## InGaZnO4 (P2/m), Tc on Ga's site, Ga and Zn ordered in rows, charge 0, spin 2, about Cs symmetry, nucleus: Tc with 5 O at 2.00 to 2.20 Å, part of the defect and with the most spin
PBEsol on HSE06 geometries results
Voronoi spin population of the atom: 2.962 electrons

## anatase TiO2(001) hydroxylated to 4.7 terminal OH groups/nm², C atom (bonded to 2 H and 2 C; one of 2 alike) of intact adsorbed trimethyl(pyrrolidino)silane, coverage = 0.78/nm2
HSE06 ΔSCF on r²SCAN+rVV10 geometries results
remark: its lab check passed, but had no case like this; the real surface's full reconstruction is left out; at best metastable, as a reacted form is lower
BE(C 1s) relative to E_vac of the surface prior to adsorption (single-line experimental calibration): 290.11 eV

## elementary step SiHCl3* → SiHCl2* + Cl* on the Si termination of NbSi2(10-12) at 6.5 nm⁻² Br precoverage, 1.53 nm² surface supercell
rev-vdW-DF2 results
remark: this method missed its lab check on clean surfaces' barriers; the surface itself rearranges; the layer rearranges into a higher form than its reference, and a lower one may exist; the clean surface's value is doubtful; it binds differently on the clean surface
ΔΔE_TS (covered − clean, each vs. gas phase): 2.80 eV

## a single Ir adatom on monolayer MoS2 under 3% of biaxial tension
r²SCAN+rVV10 results
adatom–S bond length (shortest) at the lowest-barrier diffusion transition state: 2.17 angstrom
saddle-point height over the outermost atom of the clean surface, lowest-energy hopping path: 0.51 angstrom
atoms-in-molecules (AIM) charge at the saddle point of the minimum-barrier hop: 0.08 e
magnitude of the adatom's Hirshfeld magnetic moment (spin only) at the easiest hop's transition state: 0.34 μ_B

## clean NiSi(010) (Pnma setting, b the shortest axis), Nb atom (in Cl3Nb; bonded to 3 Cl, and to 4 Si and 4 Ni of the surface) of reacted NbCl5 (split into Cl3Nb (on Ni and Si), Cl (on Si) and Cl (on Ni and Si)), coverage = 0.89/nm2
r²SCAN+rVV10 results
remark: the thin slab distorts; the surface is metastable, as it has a lower form; other products may be lower
vertical distance above the highest heavy atom of the adsorbate-free surface: 0.9 angstrom

## hexagonal rhenium (P63/mmc), freestanding (10-11) thin film (t = 1.9 nm), 18 atomic layers, both surfaces Re-terminated and cleaved 0.35 Å above the next layer, T = 300 K, transport along [1-210]
r²SCAN results
remark: not checked against measurements
ballistic conductance per width G/W at -0.2 eV relative to the Fermi level: 24.3 G₀/nm
ballistic conductance per width G/W at -0.1 eV relative to the Fermi level: 24.7 G₀/nm
ballistic conductance per width G/W at +0.1 eV relative to the Fermi level: 23.3 G₀/nm
ballistic conductance per width G/W at +0.2 eV relative to the Fermi level: 24.3 G₀/nm

## gas-phase ion-pair formation e⁻ + LaCl3(OMe2) → LaCl3⁻ + Me2O⁺ + e⁻
CCSD(T)//ωB97X-D3(BJ) results
remark: not checked against measurements
reaction threshold energy from thermochemistry at 0 K: 9.67 eV

## uncovered In0.5Ga0.5As (110) crystal face, etch step *AsH + HF(g) → F (on 1 Ga) + *AsH-H (HF splitting its H-F bond; once the site has reacted with 1 HF), 1.46 nm² supercell
r²SCAN+rVV10 results
remark: the alloy is an ordered stand-in
zero-point energy correction to the barrier relative to the adsorbed reactant: -0.03 eV
ΔZPE (separated reactants → TS): 0.02 eV
ΔE_ZPE of adsorption into the pre-reaction state: 0.05 eV
ZPE correction to the reaction energy (separated reactants → product): 0.00 eV

## C2H2 adsorbate on Si(111) with a complete Si–H termination layer, non-dissociative adsorption, θ = 0.87 nm⁻²
r²SCAN+rVV10 results
shortest non-bonded adsorbate C to surface H distance: 3.01 angstrom
largest change in C-H bond length on adsorption: 0.001 angstrom
largest Δr(C–C) upon adsorption: 0.000 angstrom

## wurtzite aluminum nitride (P63mc), Zn-vacancy pair (ZnAl–VAl), spin magnetic moments of 3 and 2 μB in charge states -1 and -2, respectively
DD-r²SCAN results
remark: the spin is unsure; the pair isn't bound at some charges; such values missed their lab check
ΔE_rel at q = -1, initial geometry q = -2: 0.70 eV
Huang–Rhys factor S for relaxation in charge state -1 from the geometry of charge state -2: 10
effective harmonic phonon energy of the q = -1 potential energy curve in the -1/-2 configuration coordinate diagram: 58 meV
ΔE_rel at q = -2, initial geometry q = -1: 0.76 eV
Huang–Rhys factor S for relaxation in charge state -2 from the geometry of charge state -1: 11
effective harmonic phonon energy of the q = -2 potential energy curve in the -1/-2 configuration coordinate diagram: 61 meV

## gaseous GeH2(C2H4), name: (ethylene)dihydridogermanium
binary-encounter-Bethe (BEB) theory on G0W0 levels//ωB97X-D3(BJ) results
remark: not checked against measurements
electron kinetic energy at the ionisation cross-section peak (E_peak): 60 eV

## 4H-silicon carbide, C-N pair (CSi–NC), 4H polytype, charge 0, spin 1/2, on the hexagonal site of C and the quasi-cubic site of Si, about Cs symmetry, nucleus: Si with 4 C at 1.88 to 1.91 Å, 2.66 Å from the atom with the most spin
PBEsol on HSE06 geometries results
Voronoi spin population of the atom: 0.040 electrons